BaMg$_5$Sb$_4$ (space group P-3m1, No. 164) | r2SCAN meta-GGA | shear modulus G 19 GPa | Young's modulus 49 GPa
LaAlGe (space group I4$_1$md, No. 109) | r2SCAN meta-GGA | shear modulus G 52 GPa | Young's modulus 127 GPa
AlSiP (space group R3m) | r2SCAN meta-GGA | shear modulus G 55 GPa | Young's modulus 138 GPa
Y2Zn5Si (space group Cmcm) | r2SCAN meta-GGA | shear modulus G 59 GPa | Young's modulus 146 GPa
BaZnOS (space group Cmcm, No. 63) | r2SCAN meta-GGA | shear modulus G 39 GPa | Young's modulus 99 GPa
Sr$_2$PdSn$_6$ (space group Cmce, No. 64) | r2SCAN meta-GGA | shear modulus G 28 GPa | Young's modulus 72 GPa
TaAl$_2$ (space group Pnma, No. 62) | r2SCAN meta-GGA | shear modulus G 95 GPa | Young's modulus 235 GPa
CdSe$_2$O$_5$ (space group C2/c, No. 15) | r²SCAN+rVV10 | shear modulus G 18 GPa | Young's modulus 48 GPa
Hf$_3$TiO$_8$ (space group P-1, No. 2) | r2SCAN meta-GGA | shear modulus G 88 GPa | Young's modulus 228 GPa
Ni$_8$SiP$_2$ (space group P-3, No. 147) | r2SCAN meta-GGA | shear modulus G 66 GPa | Young's modulus 181 GPa
CrIrO$_4$ (space group Cmmm, No. 65) | r2SCAN meta-GGA | shear modulus G 114 GPa | Young's modulus 299 GPa
Y$_3$GaO$_6$ (space group Cmc2$_1$, No. 36) | r2SCAN meta-GGA | shear modulus G 68 GPa | Young's modulus 178 GPa
Hf2TiN3 (space group I4/mmm) | r2SCAN meta-GGA | shear modulus G 168 GPa | Young's modulus 418 GPa
MnAl$_2$Si (space group P4$_2$/mnm, No. 136) | r2SCAN meta-GGA | shear modulus G 90 GPa | Young's modulus 219 GPa
YFe$_4$Si$_2$ (space group Pnnm, No. 58) | r2SCAN meta-GGA | shear modulus G 76 GPa | Young's modulus 192 GPa
B2 RuGa (space group Pm-3m, No. 221) | r2SCAN meta-GGA | shear modulus G 104 GPa | Young's modulus 270 GPa